- Ba2LuTaO6 (#87), neutral oxygen vacancy: r²SCAN change of the net moment by a vacancy 0.00 μB
- Y6MoO12 (#148): HSE net moment 0.0 μB/atom
- Hf8In4N5 (#164): r²SCAN density 11.92 g/cm³, energy above competing phases 14 meV/atom, cohesive energy 6.21 eV/atom, states at Fermi level 0.27 per eV per atom
- HgZn4BeTe6 (#8): r2SCAN+rVV10 net moment 0.0 μB/atom
- GeSe (#29): r2SCAN+D4 net moment 0.0 μB/atom
- Nb4AlSb2 (#140): r²SCAN energy of formation -0.4 eV/atom
- Bi2(SO3)(SO4)2 (#9): HSE calculated least direct gap 5.16 eV, calculated band gap with spin-orbit coupling 4.20 eV
- Li6AgPb8Cl24(100) surface (#5): r²SCAN surface energy 0.1 J/m2
- YFeSi (Pnma): r²SCAN bulk modulus 93 GPa
- Cr17FeSi36 (#123): HSE calculated band gap 0.0 eV
- InAlO3 (#160): HSE calculated band gap 3.9 eV
- Au2TeBr6 (#148): HSE calculated band gap 2.1 eV